Simulation summary

reaction Rh(MeCp)(chd)* → Rh(chd)* + (MeCp)* on Rh(111) precovered with 5.7 NH per nm², 1.57 nm² cell, chd: 1,3-cyclohexadiene by harmonic transition-state theory on r2SCAN+rVV10//rev-vdW-DF2 (remark: the same calculation in rev-vdW-DF2 missed its lab check on clean surfaces' barriers; the barrier may be far too high, as the path may not begin at the reactant's lowest pose; DFT didn't follow the whole path; the slab's lower magnetic state isn't used; may be too fast, as any rise to the separated fragments isn't counted) -> log10 of the forward rate constant in s⁻¹ (200 °C) -3.0, log10 of the forward rate constant in s⁻¹ (300 °C) -0.4, log10 of the forward rate constant in s⁻¹ (400 °C) 1.5, log10 of the reaction probability per collision from the gas (300 °C, if the layer doesn't block it) -9.1
dissociation of adsorbed CH3C(CH2)N into adsorbed CH3C(CH)N and H on Ni/Si-terminated NiSi(010) (b < a < c setting) by harmonic transition-state theory on RPBE//rev-vdW-DF2 -> log10 of the forward rate constant in s⁻¹ (200 °C) 1.5, log10 of the forward rate constant in s⁻¹ (300 °C) 3.6, log10 of the forward rate constant in s⁻¹ (400 °C) 5.0, log10 of the backward rate constant in s⁻¹ (300 °C, per site at unit coverages) 4.5
reaction SiHCl3* → SiCl3* + H* on Si-terminated MnP-type RhSi(011) (axes b < a < c) precovered with 12.6 Si per nm², cell cross-section 1.58 nm^2 by harmonic transition-state theory on r2SCAN+rVV10//rev-vdW-DF2 (remark: the same calculation in rev-vdW-DF2 missed its lab check on clean surfaces' barriers; the search may have missed a lower arrangement of the layer; may be too fast, as any rise to the separated fragments isn't counted) -> log10 of the forward rate constant in s⁻¹ (200 °C) 8.9, log10 of the forward rate constant in s⁻¹ (300 °C) 9.5, log10 of the forward rate constant in s⁻¹ (400 °C) 9.8, log10 of the reaction probability per collision from the gas (300 °C) -2.9
surface reaction Al(CH3)3I(ads) + MoO2I(ads) → Al(CH3)2I(ads) + MoO2(CH3)I(ads) on Mo(111) by harmonic transition-state theory on r2SCAN+rVV10//rev-vdW-DF2 (remark: the same calculation in rev-vdW-DF2 missed its lab check on barriers; a pose with a barely broken bond is lower; the path may rise further; only an estimate, as no saddle converged) -> log10 of the forward rate constant in s⁻¹ (200 °C, per site at unit coverages) -0.4, log10 of the forward rate constant in s⁻¹ (300 °C, per site at unit coverages) 1.9, log10 of the forward rate constant in s⁻¹ (400 °C, per site at unit coverages) 3.5
fragmentation of adsorbed WO2 into adsorbed WO and one oxygen adatom on the Si-terminated (112) face of tetragonal WSi2 with silicon predeposited at an areal density of 16.9 atoms/nm², cell cross-section 1.24 nm^2 by harmonic transition-state theory on r2SCAN+rVV10//rev-vdW-DF2 (remark: the same calculation in rev-vdW-DF2 missed its lab check on clean surfaces' barriers; the surface itself rearranges; an adsorbed state may be short-lived; the layer has a lower arrangement that the search missed) -> log10 of the forward rate constant in s⁻¹ (200 °C) 12.3, log10 of the forward rate constant in s⁻¹ (300 °C) 12.4, log10 of the forward rate constant in s⁻¹ (400 °C) 12.4
the reaction AlH2(Cp)* → AlH(Cp)* + H* on Al/Rh-terminated RhAl(110) by harmonic transition-state theory on r2SCAN+rVV10//rev-vdW-DF2 (remark: the same calculation in rev-vdW-DF2 missed its lab check on barriers; an adsorbate's ring lies on the surface, and has nearly left its metal) -> log10 of the forward rate constant in s⁻¹ (200 °C) 12.8, log10 of the forward rate constant in s⁻¹ (300 °C) 12.8, log10 of the forward rate constant in s⁻¹ (400 °C) 12.9, log10 of the backward rate constant in s⁻¹ (300 °C, per site at unit coverages) 12.7
elementary step Ni(CH2CHCH2)2* → Ni(CH2CHCH2)(CH2CCH2)* + H* on NiSi2(111) (Si termination) with CH2CHCH2 pre-adsorbed at 5.2 per nm², cell cross-section 1.15 nm^2 by harmonic transition-state theory on RPBE//rev-vdW-DF2 (remark: the surface itself rearranges; it may split as it lands; the layer has a lower arrangement that the search missed; the search may have missed a lower arrangement of the layer; may be too fast, as any rise to the separated fragments isn't counted; the reactant is unbound in this method, so this means little) -> log10 of the forward rate constant in s⁻¹ (200 °C) -27.3, log10 of the forward rate constant in s⁻¹ (300 °C) -20.6, log10 of the forward rate constant in s⁻¹ (400 °C) -15.9
C2 dissociation (C2* → 2 C*) on the Si termination of Mo5Si3(110) by harmonic transition-state theory on r2SCAN+rVV10//rev-vdW-DF2 (remark: the same calculation in rev-vdW-DF2 missed its lab check on barriers) -> log10 of the forward rate constant in s⁻¹ (200 °C) -6.8, log10 of the forward rate constant in s⁻¹ (300 °C) -3.4, log10 of the forward rate constant in s⁻¹ (400 °C) -1.0, log10 of the backward rate constant in s⁻¹ (300 °C, per site at unit coverages) -3.2
Mo((CH3)3CN)2(NH3)* ⟶ Mo((CH3)3CN)2(NH2)* + H* at the Mo/N-terminated β-phase Mo2N(001) surface by harmonic transition-state theory on r2SCAN+rVV10//rev-vdW-DF2 (remark: the same calculation in rev-vdW-DF2 missed its lab check on barriers; the program warned about an electronic state) -> log10 of the forward rate constant in s⁻¹ (200 °C) 3.3, log10 of the forward rate constant in s⁻¹ (300 °C) 4.8, log10 of the forward rate constant in s⁻¹ (400 °C) 5.8, log10 of the backward rate constant in s⁻¹ (300 °C, per site at unit coverages) -2.8
scission of COOH* into CO* and OH* on Al-terminated ZrAl3 (110) in the D0₂₃ (ZrAl3-type) structure by harmonic transition-state theory on optB88-vdW//rev-vdW-DF2 (remark: the same calculation in rev-vdW-DF2 missed its lab check on barriers) -> log10 of the forward rate constant in s⁻¹ (200 °C) 4.6, log10 of the forward rate constant in s⁻¹ (300 °C) 6.1, log10 of the forward rate constant in s⁻¹ (400 °C) 7.1, log10 of the backward rate constant in s⁻¹ (300 °C, per site at unit coverages) -2.5
SiH3Cl(ads) → SiH2Cl(ads) + H(ads) on C54 TiSi2(111) (Si termination, CH3CH(CH3)O precoverage 4.4 nm⁻²), cell cross-section 1.36 nm^2 by harmonic transition-state theory on RPBE//rev-vdW-DF2 (remark: the surface itself rearranges; the layer rearranges into a lower form than its reference; an adsorbed state may be short-lived; the layer has a lower arrangement that the search missed; counts from the reactant's rearranged layer; the top may be too high, as its layer is in a higher form than the reactant's; the search may have missed a lower arrangement of the layer) -> log10 of the forward rate constant in s⁻¹ (200 °C) -5.1, log10 of the forward rate constant in s⁻¹ (300 °C) -2.4, log10 of the forward rate constant in s⁻¹ (400 °C) -0.5
transfer of a CH3CH(CH2)CH3 ligand from adsorbed Al(CH3CH(CH2)CH3)2(Cp) to the Al-terminated RuAl(100) surface, leaving Al(CH3CH(CH2)CH3)(Cp)* by harmonic transition-state theory on rev-vdW-DF2 (remark: this method missed its lab check on barriers; an adsorbate's ring lies on the surface, and has nearly left its metal) -> log10 of the forward rate constant in s⁻¹ (200 °C) 5.0, log10 of the forward rate constant in s⁻¹ (300 °C) 6.4, log10 of the forward rate constant in s⁻¹ (400 °C) 7.3
the reaction SiHCl3* → SiHCl2* + Cl* on Si-terminated IrSi(011) (axes b < a < c) precovered with 5.1 F per nm², 1.57 nm² cell by harmonic transition-state theory on r2SCAN+rVV10//rev-vdW-DF2 (remark: the same calculation in rev-vdW-DF2 missed its lab check on clean surfaces' barriers; the saddle has no imaginary mode on a rigid slab; the saddle is mainly another motion than the bond's breaking) -> log10 of the forward rate constant in s⁻¹ (200 °C) 0.3, log10 of the forward rate constant in s⁻¹ (300 °C) 2.2, log10 of the forward rate constant in s⁻¹ (400 °C) 3.6, log10 of the backward rate constant in s⁻¹ (300 °C, per site at unit coverages) -2.6, log10 of the reaction probability per collision from the gas (300 °C, if the layer doesn't block it) -9.2
CH3CH* + O* -> CH3C* + OH* on Ir (100) by harmonic transition-state theory on optB88-vdW//rev-vdW-DF2 (remark: the same calculation in rev-vdW-DF2 missed its lab check on barriers; a lower minimum lies just before the saddle) -> log10 of the forward rate constant in s⁻¹ (200 °C, per site at unit coverages) 9.4, log10 of the forward rate constant in s⁻¹ (300 °C, per site at unit coverages) 10.0, log10 of the forward rate constant in s⁻¹ (400 °C, per site at unit coverages) 10.4
reaction SiH3CH3* → CH3* + SiH3* on Ru/Si-terminated CsCl-type RuSi(110) precovered with 8.2 CH3 per nm², cell cross-section 0.97 nm^2 by harmonic transition-state theory on r2SCAN+rVV10//rev-vdW-DF2 (remark: the same calculation in rev-vdW-DF2 missed its lab check on clean surfaces' barriers; the surface itself rearranges; the layer rearranges into a higher form than its reference, and a lower one may exist; the saddle has no imaginary mode on a rigid slab; the saddle is mainly another motion than the bond's breaking) -> log10 of the forward rate constant in s⁻¹ (200 °C) -11.4, log10 of the forward rate constant in s⁻¹ (300 °C) -7.3, log10 of the forward rate constant in s⁻¹ (400 °C) -4.4, log10 of the backward rate constant in s⁻¹ (300 °C, per site at unit coverages) 2.7
the reaction Si2H6* → SiH3SiH2* + H* on Ni-terminated δ-Ni2Si(100) (axes b < a < c) precovered with 13.4 Si per nm², 1.05 nm² cell by harmonic transition-state theory on r2SCAN+rVV10//rev-vdW-DF2 (remark: the same calculation in rev-vdW-DF2 missed its lab check on clean surfaces' barriers; the surface itself rearranges) -> log10 of the forward rate constant in s⁻¹ (200 °C) 9.1, log10 of the forward rate constant in s⁻¹ (300 °C) 9.6, log10 of the forward rate constant in s⁻¹ (400 °C) 9.9, log10 of the backward rate constant in s⁻¹ (300 °C, per site at unit coverages) -6.4, log10 of the reaction probability per collision from the gas (300 °C) -2.0
Al(CH3CH(CH2)CH3)Cl2* → AlCl2* + CH3CH(CH2)CH3* on the Al-terminated NiAl(100) surface by harmonic transition-state theory on r2SCAN+rVV10//rev-vdW-DF2 (remark: the same calculation in rev-vdW-DF2 missed its lab check on barriers; the barrier may be far too high, as the top wasn't joined to the reactant; no saddle, as the path falls straight to the products) -> log10 of the forward rate constant in s⁻¹ (200 °C) 6.1, log10 of the forward rate constant in s⁻¹ (300 °C) 7.2, log10 of the forward rate constant in s⁻¹ (400 °C) 8.0, log10 of the backward rate constant in s⁻¹ (300 °C, per site at unit coverages) 7.4, log10 of the reaction probability per collision from the gas (300 °C) 0.0
reaction Ta(CH3NCH2)(N(CH3)2)4* → Ta(N(CH3)2)4* + CH3NCH2* on N-terminated ε-TaN(10-11) by harmonic transition-state theory on rev-vdW-DF2 (remark: this method missed its lab check on barriers) -> log10 of the forward rate constant in s⁻¹ (200 °C) 10.5, log10 of the forward rate constant in s⁻¹ (300 °C) 11.0, log10 of the forward rate constant in s⁻¹ (400 °C) 11.3, log10 of the backward rate constant in s⁻¹ (300 °C, per site at unit coverages) -8.5
NH3* → NH2* + H* on Ru(10-15) with 2.4 Me-amd per nm², 1.69 nm² cell, Me-amd: N,N'-dimethylacetamidinate by harmonic transition-state theory on optB88-vdW//rev-vdW-DF2 (remark: the same calculation in rev-vdW-DF2 missed its lab check on clean surfaces' barriers) -> log10 of the forward rate constant in s⁻¹ (200 °C) 2.8, log10 of the forward rate constant in s⁻¹ (300 °C) 4.6, log10 of the forward rate constant in s⁻¹ (400 °C) 5.9, log10 of the backward rate constant in s⁻¹ (300 °C, per site at unit coverages) 0.1
dissociation of adsorbed SiBr2I into adsorbed SiBrI and Br on Mo/Si-terminated tetragonal MoSi2(110) by harmonic transition-state theory on optB88-vdW//rev-vdW-DF2 (remark: the same calculation in rev-vdW-DF2 missed its lab check on barriers) -> log10 of the forward rate constant in s⁻¹ (200 °C) 11.9, log10 of the forward rate constant in s⁻¹ (300 °C) 12.0, log10 of the forward rate constant in s⁻¹ (400 °C) 12.0, log10 of the backward rate constant in s⁻¹ (300 °C, per site at unit coverages) 8.9
the reaction cyclo[CCHCHCHCHCH]* → CHCHCHCHCCH* on W(110) by harmonic transition-state theory on optB88-vdW//rev-vdW-DF2 (remark: the same calculation in rev-vdW-DF2 missed its lab check on barriers) -> log10 of the forward rate constant in s⁻¹ (200 °C) 5.5, log10 of the forward rate constant in s⁻¹ (300 °C) 6.8, log10 of the forward rate constant in s⁻¹ (400 °C) 7.7, log10 of the backward rate constant in s⁻¹ (300 °C) -4.2
reaction Hf(N(CH3)2)2(NH3)(Cp)* → Hf(N(CH3)2)(NH3)(Cp)* + N(CH3)2* on Hf/N-terminated HfN(100) by harmonic transition-state theory on rev-vdW-DF2 (remark: this method missed its lab check on barriers; the barrier may be too low, as DFT didn't follow the whole path) -> log10 of the forward rate constant in s⁻¹ (200 °C) 4.5, log10 of the forward rate constant in s⁻¹ (300 °C) 6.0, log10 of the forward rate constant in s⁻¹ (400 °C) 7.0, log10 of the backward rate constant in s⁻¹ (300 °C, per site at unit coverages) 3.7
the reaction Pt(CH3)2(CO)2* + H* → Pt(CH3)(CO)2* + CH4* on Pt(111) by harmonic transition-state theory on rev-vdW-DF2 (remark: this method missed its lab check on barriers) -> log10 of the forward rate constant in s⁻¹ (200 °C, per site at unit coverages) 4.7, log10 of the forward rate constant in s⁻¹ (300 °C, per site at unit coverages) 6.3, log10 of the forward rate constant in s⁻¹ (400 °C, per site at unit coverages) 7.4
elementary step SiH2I2* → SiHI2* + H* on TaSi2(10-12) (Si termination) with N(CH3)2 pre-adsorbed at 3.9 per nm², cell cross-section 1.53 nm^2 by harmonic transition-state theory on rev-vdW-DF2 (remark: this method missed its lab check on clean surfaces' barriers; an adsorbed state may be short-lived; it may split as it lands; the layer rearranges into a higher form than its reference, and a lower one may exist; the barrier may be far too high, as the top wasn't joined to the reactant; no saddle, as the path falls straight to the products) -> log10 of the forward rate constant in s⁻¹ (200 °C) 6.4, log10 of the forward rate constant in s⁻¹ (300 °C) 7.4, log10 of the forward rate constant in s⁻¹ (400 °C) 8.1